Within r²SCAN on HSE06 geometries, In on Sn's site next to Nb on Sn's site in rutile SnO2 (P42/mnm) (charge +1, spin 1/2, about Cs symmetry, nucleus: Sn with 6 O at 2.05 to 2.11 Å, 4.9 Å from the atom with the most spin, mean of 2 alike) (remark: the isotropic part lacks core polarization) is found to have an isotropic ¹¹⁹Sn hyperfine coupling a of 23.6 MHz and an axial ¹¹⁹Sn hyperfine coupling b (A∥ = a + 2b) of -0.37 MHz.